Compound & Symmetry & Functional & Result \\
\hline
YAu2ZnGa & I-4m2 & r2SCAN & yttrium 4d density of states at the Fermi energy per eV per yttrium atom 0.71; gold 5d density of states at the Fermi energy per eV per gold atom 0.083; zinc 3d density of states at the Fermi energy per eV per zinc atom 0.009; gallium 4s density of states at the Fermi energy per eV per gallium atom 0.057; gallium 4p density of states at the Fermi energy per eV per gallium atom 0.61 \\
Pd5AuSn4 & Immm, #71 & r2SCAN & palladium 4d density of states at the Fermi energy per eV per palladium atom 0.21; gold 5d density of states at the Fermi energy per eV per gold atom 0.092; tin 5s density of states at the Fermi energy per eV per tin atom 0.11; tin 5p density of states at the Fermi energy per eV per tin atom 0.40 \\
Sc12Mg3Hf & P4/mmm, #123 & r2SCAN & scandium 3d density of states at the Fermi energy per eV per scandium atom 0.97; hafnium 5d density of states at the Fermi energy per eV per hafnium atom 0.84 \\
Sr3Pd8Zn & R3m, #160 & r2SCAN & strontium 4d density of states at the Fermi energy per eV per strontium atom 0.37; palladium 4d density of states at the Fermi energy per eV per palladium atom 0.63; zinc 3d density of states at the Fermi energy per eV per zinc atom 0.004 \\
BaRhAl9 & P6_3/mmc, #194 & r2SCAN & barium 5d density of states at the Fermi energy per eV per barium atom 0.37; rhodium 4d density of states at the Fermi energy per eV per rhodium atom 0.22; aluminum 3p density of states at the Fermi energy per eV per aluminum atom 0.28 \\
HfRh2 & Cmmm, #65 & r2SCAN & hafnium 5d density of states at the Fermi energy per eV per hafnium atom 0.32; rhodium 4d density of states at the Fermi energy per eV per rhodium atom 0.57 \\
TaMnSi & P-62m, #189 & r2SCAN & tantalum 5d density of states at the Fermi energy per eV per tantalum atom 0.55; manganese 3d density of states at the Fermi energy per eV per manganese atom 0.74; silicon 3p density of states at the Fermi energy per eV per silicon atom 0.12 \\
Ba3TaO6 & C2/m & r2SCAN & barium 5d density of states at the Fermi energy per eV per barium atom 0.054; tantalum 5d density of states at the Fermi energy per eV per tantalum atom 0.009; oxygen 2p density of states at the Fermi energy per eV per oxygen atom 0.73 \\
La3Ni2Sn7 & Cmmm, #65 & r2SCAN & lanthanum 5d density of states at the Fermi energy per eV per lanthanum atom 0.40; lanthanum 4f density of states at the Fermi energy per eV per lanthanum atom 0.087; nickel 3d density of states at the Fermi energy per eV per nickel atom 0.43; tin 5s density of states at the Fermi energy per eV per tin atom 0.043; tin 5p density of states at the Fermi energy per eV per tin atom 0.22 \\
Fe2Pd8Ge & C2/m, #12 & r2SCAN & iron 3d density of states at the Fermi energy per eV per iron atom 0.79; palladium 4d density of states at the Fermi energy per eV per palladium atom 0.28; germanium 4s density of states at the Fermi energy per eV per germanium atom 0.078; germanium 4p density of states at the Fermi energy per eV per germanium atom 0.38 \\
SrYMgIn & P4mm, #99 & r2SCAN & strontium 4d density of states at the Fermi energy per eV per strontium atom 0.44; yttrium 4d density of states at the Fermi energy per eV per yttrium atom 0.87; indium 5s density of states at the Fermi energy per eV per indium atom 0.032; indium 5p density of states at the Fermi energy per eV per indium atom 0.39 \\
YPt9In2 & P4/mmm, #123 & r2SCAN & yttrium 4d density of states at the Fermi energy per eV per yttrium atom 0.20; platinum 5d density of states at the Fermi energy per eV per platinum atom 0.84; indium 5s density of states at the Fermi energy per eV per indium atom 0.079; indium 5p density of states at the Fermi energy per eV per indium atom 0.093 \\